Formula & Space group & Case & Method & Result \\
\hline
Gd$_2$Ni$_2$O$_5$ & Pbam & - & r2SCAN+U & volume 11.9 Å³/atom \\
Mg$_4$VO$_5$ & R$\bar{3}$m & - & HSE06 & formation energy -2.74 eV/atom \\
BaGdTe$_2$ & P6$_3$/mmc & - & r2SCAN & bulk modulus 43 GPa \\
WNi$_2$B$_2$ & C2/m & (001) surface, nonmagnetic calculation & PBEsol & work function 5.10 eV \\
TiVO4(NO3) & Pbca & - & r2SCAN+rVV10 & computed least direct gap 2.38 eV \\
Mn$_3$CoGe & P2$_1$3 & (211) surface & r2SCAN & surface energy 1.70 J/m2 \\
Mg4TeSe3 & R3m & - & HSE06 & computed band gap 2.46 eV \\
BaPdSc2O6 & P63/mcm & - & r2SCAN+rVV10 & formation energy -2.74 eV/atom \\